| compound | symmetry | case | theory | remark | result |
|---|---|---|---|---|---|
| polar orthorhombic ZrO$_{2}$ with Sn substituting for 6.25% of the cations | - | (111) thin film, in-plane biaxial strain 0%, one Zr$_{30}$Sn$_{2}$O$_{64}$ quasirandom supercell, homogeneous ferroelectric switching along the Pbcm path in which O²⁻ penetrates the cation planes | r²SCAN | the same calculation in r2SCAN+rVV10 missed its lab check; real films switch at far lower fields | intrinsic coercive field for forward switching, from the steepest slope of the energy path 14.1 MV/cm; intrinsic coercive field from the maximum slope of the switching path, backward 14.5 MV/cm |
| wurtzite aluminum nitride | - | substitutional Se on the N site (Se$_{N}$), total magnetic moment 0 μB for q = +1 and 1 μB for q = 0 | HSE | - | ΔQ (+1/0) 2.04 amu^½ Å; largest single-atom relaxation between charge states +1 and 0 0.20 Å |
| wurtzite gallium nitride | - | In–B defect pair (In$_{Ga}$–B$_{Ga}$), charge 0, C1 symmetry, local vibrational mode: the 5th highest of 7 found about its light atoms, in a phonon gap | r²SCAN | its lab check passed, but had no case like this; the defect has a further local mode, which wasn't calculated | wave number within the harmonic approximation 463 cm^-1; harmonic vibrational frequency with the defect's ¹¹B replaced by ¹⁰B 467 cm^-1 |
| N_2O≡Si• dangling bond with added Br, near the Si$_{4}$O$_{5}$N$_{2}$/Si(001) interface | - | 1.9 Å into the a-Si$_{4}$O$_{5}$N$_{2}$ from interface 1 | r²SCAN | one site in one model; the site was built around H, so may be tight; a lower structure may be missing; not checked against measurements | ΔE$_{pass}$ (molecular Br$_{2}$ reference, E$_{F}$ at Si midgap, negative if exothermic) -2.25 eV; HBr passivation energy E$_{pass}$ with 1/2 H$_{2}$ evolved (E$_{F}$ = E$_{v}$ + E$_{g}$/2 of Si, exothermic if negative) -1.71 eV |
| Ge-Ge bond oxidation of Ge(OH)$_{3}$-GeH$_{3}$ (germanium cluster model) by H$_{2}$O$_{2}$ with NH$_{3}$ in aqueous solution | - | 3 more explicit waters, c(etchant) = 1 mol/L, etchant preassembled, oxidation in multiple steps | ωB97M-V/SMD//B3LYP-D4 | this method missed its lab check; probably too high, as this functional overestimates saddles with a long O-O bond; ωB97M-V's barriers for Ge and SiGe are far above those from measured etch rates | Gibbs free energy barrier at 25 °C (largest rise from the reactants or any preceding minimum) 105.0 kJ mol⁻¹; base-10 logarithm of the per-bond Eyring rate in s⁻¹ at 25 °C and a pre-associated etchant concentration of 1 mol L⁻¹ -5.6 |
| oxygen interstitial near the heterointerface of an amorphous Al$_{2}$O$_{3}$ film on amorphous InGaZn$_{4}$O$_{7}$ | - | 0.1 Å inside a-Al$_{2}$O$_{3}$ from interface 1, coordinated by 2 O (q = +2) or by 2 Al and 3 Zn (q = -2) | HSE | one site in one model | spin-only total magnetic moment of the supercell, charge state 0 0.00 μ_B; minimum bond length at the O atom (O–O bond), charge state 0 1.469 Å; IAO atomic charge of O for the defect in charge state 0 -0.53 e |
| reaction Al(iPr-amd)(CH3)2* → Al(iPr-amd)(CH3)* + CH3* on Al-terminated NiAl(100) | - | iPr-amd: N,N'-diisopropylacetamidinate | rev-vdW-DF2 | this method puts whole depositions too far uphill | reaction energy with each species adsorbed separately -0.80 eV |
| elementary step HCOOH* → HCO* + OH* on the Rh(111) surface precovered by acetylacetonate (1.9 per nm²) | - | 1.57 nm² cell, acac: acetylacetonate | r2SCAN+rVV10//rev-vdW-DF2 | the same calculation in rev-vdW-DF2 missed its lab check on clean surfaces' barriers; the slab's lower magnetic state isn't used | activation barrier relative to the adsorbed reactant 0.34 eV; reverse barrier height, E$_{b}$,rev, from products at infinite separation on the surface 0.54 eV |
| monoclinic hafnium oxide | P2$_{1}$/c, monoclinic | Li–Sr defect pair (Li$_{i}$–Sr$_{Hf}$), charge 0, spin 1/2, about C1 symmetry, nucleus: Hf with 7 O at 2.02 to 2.70 Å and 1 Li at 2.57 Å, 2.7 Å from the atom with the most spin | DD-PBE0 on HSE06 geometries | this charge is never the stable one | Voronoi spin population of the atom -0.013 electrons |
| amorphous SiO$_{2}$ surface bearing 1.4 free OH groups per square nanometer | - | etch step (*O)3SiF + HF(g) + NH3(g) → (*O)2SiF2 + *OH + NH3(g) (HF breaking the Si-O back bond, with NH3 as the proton's relay), Si site with initial bond lengths Si-F 1.58 Å and Si-O 1.62, 1.64, 1.66 Å, breaking the 1.66 Å bond, 1.45 nm² cell | rev-vdW-DF2//r2SCAN+rVV10 | r2SCAN+rVV10 missed its lab check on barriers; a barrierless path may exist; a higher saddle may lie on the way; one patch of a glass that a learned potential made; one site of one small amorphous model; other bonds change too; the saddle covers only a later part of the step; the surface is metastable, as it has a lower form | overall reaction barrier, taken as the greatest climb from any state to a later one on the energy profile including desorption 0.60 eV |
| fluorine incorporated in place of oxygen in an amorphous In-Ga-O network (In-to-Ga ratio of 1 to 1) | - | O site with d(O–Ga) = 2.02 Å and d(O–In) = 2.09, 2.17, 2.33 Å in the defect-free cell | HISS | a learned potential made the glass; not checked against measurements; one site in one model | Fermi level, counted upwards from the conduction band minimum, at which the ion takes two electrons and parts into a neutral O vacancy and a distant ion (charge +1) -0.16 eV |
| sphalerite zinc selenide | - | substitutional Si on the Zn site (Si$_{Zn}$), [defect] = 1×10²⁰ cm⁻³, q = +2, ignoring scattering from mobile carriers | r2SCAN + T-matrix and Boltzmann transport | this method missed its lab check on dopants that give free carriers; the defect's scattering is probably a little low | phonon thermal conductivity degradation (T = 300 K) 25 %; thermal resistivity increment ΔW (300 K) 19 m K/kW |
| amorphous In-Ga-Zn oxide (In:Ga:Zn = 1:4:1) | - | O atom (bonded to 3 Ga and 1 Zn; 3.95 Å from the defect) at an O vacancy with one H 3.1 Å away (charge -1; as H on metal; the missing O was bonded to 3 Ga; the metals nearest to the vacant site are Ga at 1.6 Å, Ga at 2.3 Å, Ga at 2.6 Å, Ga at 3.0 Å and Zn at 3.2 Å) | r²SCAN | such values missed their lab check; a learned potential made the glass; it may ionize in a larger cell; metals trap two of the electrons, and in HSE06 such forms are almost never as stable as charge +1; includes a lasting rearrangement of the glass | ¹⁷O QCC (C_Q) 2.15 MHz; EFG asymmetry parameter η 0.86 |
| amorphous In-Ga-Zn oxide (In:Ga:Zn = 5:1:6) | - | O atom (neighbours In at 2.05 Å (which has 5 O), In at 2.07 Å (6 O), In at 2.08 Å (5 O)), defect-free, quenched sample 5, 1 eV broadening, energy scale calibrated to ZnO's measured peak | r2SCAN with half a core hole | not checked against measurements; a learned potential made the glass | O K-edge XANES peak height (absolute cross section, peak 1 of 4) 0.87 Mb; peak absorption cross section at the oxygen K edge (2nd peak out of 4) 0.86 Mb; O K-edge absorption cross section at the 3rd of 4 peaks 0.77 Mb; oxygen K-edge X-ray absorption cross section at peak 4 of 4 0.84 Mb |
| gas-phase ligand exchange Pt(CH3)3Cp + AlCl3 → Pt(CH3)2CpCl + Al(CH3)Cl2 | - | - | ωB97M-V//ωB97X-D3(BJ) | not checked against measurements | ΔH$_{r}$(T = 298 K) 66.9 kJ mol⁻¹; ΔG of reaction at 100 °C and 1 bar 64.6 kJ mol⁻¹; ΔG of reaction at 200 °C and 1 bar 64.0 kJ mol⁻¹; ΔG of reaction at 300 °C and 1 bar 63.2 kJ mol⁻¹; ΔG of reaction at 400 °C and 1 bar 62.5 kJ mol⁻¹ |
| interstitial Y in amorphous Ni$_{55}$W$_{45}$ | - | initial guess: largest voids, structure relaxed, mean across sites | r²SCAN | a learned potential made the glass | Bader charge of Y at the saddle point of the lowest-barrier hop 1.50 e; atoms-in-molecules (AIM) volume of Y at the saddle of the easiest diffusion jump 13.1 Å³; magnetic moment of Y at the easiest hop's saddle 0 μ_B; nearest-neighbor distance of Y at the saddle point of the lowest-barrier hop 2.52 Å |
| arsenic vacancy near the interface between HfO$_{2}$ and In-terminated InAs(001) | - | 8.1 Å into the InAs from interface 1, the upper cation-terminated (001) face of InAs against HfO2, at a site bonded to 4 In, Fermi level at the VBM of InAs, against grey As | r²SCAN | one site in one model; not checked against measurements | E$_{f}$ (q = +3) 2.73 eV; E$_{f}$ (q = +2) 2.81 eV; E$_{f}$ (q = +1) 2.37 eV; E$_{f}$ (q = 0) 2.86 eV; E$_{f}$ (q = -1) 3.22 eV; E$_{f}$ (q = -2) 4.14 eV |
| Zn→Al substitution (Zn in place of Al) at the Σ3 (111)[1$\bar{1}$0] symmetric tilt GB in CsCl-structure RhAl | - | one impurity atom per 0.61 nm² | GGA-PBEsol | not checked against measurements; the fracture surfaces are metastable | Rice-Wang strengthening energy per solute atom (positive = strengthening, negative = embrittling), solute in its most stable site on either fracture surface 0.13 eV |
| hydroxylated hexagonal-phase La$_{2}$O$_{3}$ (0001) (OH coverage = 10.0 nm⁻²) | - | reaction O-H* + O-AlMeCl* → (O)2AlCl* + CH4 (later ligand exchange; following O-H* + AlMe2Cl → O-AlMeCl* + CH4; the grafted Al is bonded to one O and one OH of the surface), periodic surface cell, 1.20 nm² | r2SCAN+rVV10 | this method missed its lab check on barriers | ΔE‡ 1.86 eV; activation energy of the reverse reaction starting from the adsorbed products 0.90 eV |
| cobalt monosilicide | P2$_{1}$3, cubic | V_Co–P complex, P with 6 Co and 4 Si neighbors, one Si leaving its site to form the antisite Si_Co | r²SCAN | - | lowest of the three local vibrational mode energies of P (host atoms fixed) 41 meV; ħω_2 of P in the frozen host (ω$_{1}$ ≤ ω$_{2}$ ≤ ω$_{3}$) 41 meV; vibrational quantum hν of P in a rigid host (stiffest of three modes) 48 meV |
| gaseous ReO2(NMe2) | - | name: (dimethylamido)dioxorhenium | G0W0@ωB97X-D3(BJ)//ωB97X-D3(BJ) | not checked against measurements | BE of occupied level 7 (levels counted from the highest, degeneracies grouped) 13.8 eV; BE of occupied level 8 (levels counted from the highest, degeneracies grouped) 13.8 eV; BE of occupied level 9 (levels counted from the highest, degeneracies grouped) 14.6 eV; BE of occupied level 10 (levels counted from the highest, degeneracies grouped) 14.8 eV; BE of occupied level 11 (levels counted from the highest, degeneracies grouped) 15.3 eV; BE of occupied level 12 (levels counted from the highest, degeneracies grouped) 16.8 eV |
| glassy MgSiO$_{3}$ | - | reaction Si-O + H2 → Si-H + H-O of one molecule with one Si-O bond, for one 1.56 Å Si–O bond chosen for a low-energy transition state, attacked Si bonded to 4 O, leaving O bonded to 1 Si and 1 Mg with a bond angle of 144° | r2SCAN+rVV10 | barely checked against measurements; a learned potential made the glass; probably about 0.2 eV too low, to judge by coupled cluster on molecules; the search is unsure in glasses with a metal; the attacked bond doesn't fully break | transition-state energy relative to the gas-phase molecule and pristine glass 1.65 eV |
| the second transition state in the aqueous cleavage of the Si-N bond of Si(NH2)3-NH2 (a cluster model of silicon nitride) by acid hydrolysis with H3O⁺ | - | 1 further explicit water, etchant at 1 mol/L, associative path; at this point: 2 H transfers | ωB97M-V/SMD//B3LYP-D4 | - | Si–N(leaving group) Wiberg bond index 0.43; partial charge on the central Si from IAO population analysis 1.73 e; charge of the departing N atom in the intrinsic atomic orbital basis -0.77 e |
| reaction CH3OH* → CH3* + OH* on Ru(0001) precovered with 1.3 cod per nm² | - | 1.59 nm² cell, cod: 1,5-cyclooctadiene | rev-vdW-DF2 | this method missed its lab check on clean surfaces' barriers; the clean surface's cell may differ in width | ΔΔE_TS (covered − clean, each vs. gas phase) 0.03 eV |
| Ni on P's site in free-standing monolayer phosphorene | - | - | r2SCAN+rVV10 + spin-orbit coupling | such values missed their lab check | (-/0) charge transition level above the VBM 0.63 eV; (-/0) charge transition level below the CBM 0.40 eV; absolute (0/-1) transition level (vacuum level = 0) -4.57 eV |
| amorphous ternary oxide containing indium and zinc in a mole ratio of 1 to 2 | - | O atom (bonded to 2 In and 2 Zn at 1.97 to 2.34 Å), melt-quench model no. 7, without defects | HSE06 on r2SCAN geometries | such values missed their lab check; a learned potential made the glass; the sign means little, as η is near 1 | ¹⁷O QCC (C_Q) 2.25 MHz |
| near-interface V_Ga at the Al$_{2}$O$_{3}$/In$_{0.5}$Ga$_{0.5}$As(001) interface, As-terminated | - | 2.4 Å into the In0.5Ga0.5As from interface 2, the lower As-terminated (001) face of In0.5Ga0.5As against Al2O3, at a site bonded to 4 As, Fermi level at the VBM of In0.5Ga0.5As, against α-Ga | HSE | one site in one model; the defect moves or rebonds away from this site; not converged with the cell's size; a hybrid's energy for a metal is a doubtful reference; not checked against measurements | E$_{f}$ (q = +3) 1.28 eV; E$_{f}$ (q = +2) 1.88 eV; E$_{f}$ (q = -1) 2.79 eV |
| substitutional Hf at the Ni site 5.0 Å below the Ni/Si-terminated NiSi(010) surface | - | c > a > b cell setting | r2SCAN+rVV10 on rescaled rev-vdW-DF2 geometries | the same calculation in rev-vdW-DF2 missed its lab check on pure metals | Hf-for-Ni substitutional energy E$_{subst}$ (reference states: pure solid Hf, pure ferromagnetic solid Ni) 2.38 eV |
| HfZrO4 | Pc | Ta on Hf's site next to a vacancy of Hf, polar orthorhombic phase, Hf and Zr in alternate (001) planes, charge -1, atom: Hf with 6 O at 2.01 to 2.22 Å, 3.9 Å from the defect | r2SCAN ΔSCF | such values missed their lab check, which had only other elements; the frozen core may make Hf's shifts 10 to 20% too large | ΔE$_{B}$(Hf 4f) relative to the perfect crystal -0.03 eV; initial-state contribution to the Hf 4f core-level shift relative to the perfect crystal -0.04 eV; core-hole screening component of the hafnium 4f XPS chemical shift vs. the defect-free crystal 0.01 eV |
| silicon | Fd$\bar{3}$m, cubic | In substituting for Si at the vacancy-type Frank partial dislocation, Burgers vector 1/3⟨111⟩, line along ⟨110⟩, fault plane (111), core structure: 5/7 ring, with every atom fourfold, one defect per 15.4 Å of line | r²SCAN | this method missed its lab check | defect–dislocation binding energy at E$_{F}$ = E$_{V}$ + 0.15 eV, positive for attraction 1.54 eV; defect–dislocation binding energy at E$_{F}$ = E$_{V}$ + 0.54 eV, positive for attraction 1.01 eV |
| Ti substituting for Ni at the coincidence interface of NiAl(110) with Ta-terminated WC-type TaN(0001) | - | 1 solute per 1.51 nm², 13:20 surface unit cell match, twist angle 16.1°, TaN strain 1.5% and -0.6% | GGA-PBEsol | not checked against measurements; an idealized interface, with no sites tried inside the TaN | minimum segregation energy over all sites, relative to a substitutional site in bulk NiAl (negative if bound) -1.06 eV |
| Na adatom on bare InP(110) | - | - | HSE06//r2SCAN+rVV10 | the same calculation in r2SCAN+rVV10 missed its lab check on barriers | second-lowest directional hopping barrier for surface diffusion 0.601 eV |